First-principles data

## electron-impact ion-pair formation from gas-phase Mo(CO)(PF3) producing Mo(PF3)⁻ and CO⁺
CCSD(T)//ωB97X-D3(BJ) results
remark: not checked against measurements; some of this molecule's thresholds have a large triples correction; a ground state's spin is unsure
0 K thermochemical threshold energy: 14.71 eV

## H/Si(110) (H-capped everywhere but the reacting site), band of the scissor of SiH2 bonded to two Si (one mode per cell) at the reacting site after the step Si2H6(g) → Si2H5* + H* (at two bonded surface atoms (bare Si and bare Si)), 1.3 nm² surface cell
GGA-PBEsol results
remark: not checked against measurements; the product may have lower forms
I<sub>IR</sub> per cell (E ⊥ surface): 6.3 km/mol